## α-cristobalite SiO2 (101) with silanol number α_OH = 4.9 nm⁻² (single silanols), N atom (in C4H12N2Si; bonded to 2 C and Si; N-C 1.38 to 1.46 Å, N-Si 1.74 Å) of the adsorbed product of the step O-SiH(NMe2)2* + H → O-SiH(NMe2)(NMeCH2)* + H2 (earlier: SiH(NMe2)3 binds at O-H and loses NMe2 as HNMe2), at a coverage of 0.61/nm²
r²SCAN ΔSCF on r²SCAN+rVV10 geometries results
remark: not checked against measurements; the product may have lower forms
N 1s core-level shift (CLS) referenced to N with 2 C and one Si as bonded neighbors in the free tris(dimethylamino)silane (3DMAS) molecule: 1.00 eV
initial-state contribution to the N 1s core-level shift relative to N bonded to 2 C and Si in gas-phase SiH(NMe2)3: 1.71 eV
final-state (screening) part of the N 1s shift (relative to N bonded to 2 C and Si in gaseous SiH(NMe2)3): -0.71 eV